Crystal; Space group; System; Method; Remark; V/N [Å³ per atom]
SrMgAl4; P6/mmm; -1% uniaxial strain along [11-20]; rVV10; doubtful: the k-mesh, or the interpolation on it, may be too coarse; 22.5
orthorhombic Mg1 S3 Sn1; Pnma; -; PET-OMAD-S (machine-learned potential); -; 20.2